Calculated properties

| Formula | Symmetry | Case | Theory | Remark | Result |
|---|---|---|---|---|---|
| ordered Hf₀.₈Ti₀.₂N | I4/m | - | DFT-PBEsol | - | cell volume per atom 11.1 Å³ per atom |
| CdZrF6 | Fm-3m | (001) surface, 8.4 Å film | GAM | - | electron affinity (EA) 4.15 eV |
| Au1 Ga1 Zr1 (112̄0) surface | P6̄m2 | 8.7 Å thick film | optB88-vdW | - | near-Fermi-level density of states (DOS, window half-width ≈ 0.2 eV) 0.852 states/eV per atom |
| Al3 Mo1 Ru4 (100) surface | I4/mmm | 10.6 Å thick film | HISS | doubtful: it includes the strain energy of another functional's geometry | γ_surf 3.02 J/m² |
| Ni1 Rh3 (110) surface | Pmmm | 4.3 Å thick film | DFT (LDA) | doubtful: it includes the strain energy of another functional's geometry | γ_surf 2.71 J/m² |
| C1 Ge1 Si1 | P1 | - | r2SCAN+SOC | - | near-Fermi-level density of states (DOS, window half-width ≈ 0.4 eV) 0.137 states/eV per atom |
| Cl3 Li2 Tl1 | - | slab model of the (010) surface, thickness t ≈ 8 Å (ordered-cell indices) | TASK | - | IP 6.54 eV |
| Hg1 S2 Te1 Zn2 | P3m1 | point defect S_Hg×, simulation box of 24 atoms | DFT (r2SCAN) | doubtful: the moment doesn't fit the electron count, so bands are partly filled on this k-mesh | total magnetic moment per cell 0.747 Bohr magnetons; maximum site-projected spin moment 0.220 Bohr magnetons |
| Ba1 F1 S1 (100) surface | C2/m | 5.9 Å thick film | DFT-PBEsol | - | electron affinity (EA) 1.43 eV |
| Rh3 Ta1 (0001) surface | P6₃/mmc | 6.6 Å thick film | DFT-PBEsol | - | near-Fermi-level density of states (DOS, window half-width ≈ 0.2 eV) 1.080 states/eV per atom |
| Cu5 Ni1 Pt4 | - | slab model of the (100) surface, thickness t ≈ 13 Å (ordered-cell indices) | MS-B86bl | - | calculated band gap E_g 0.00 eV |
| Al1 Cd3 P2 Ti12 | P6̄ | - | PET-OMat-S (machine-learned potential) | - | bulk modulus K 108 GPa |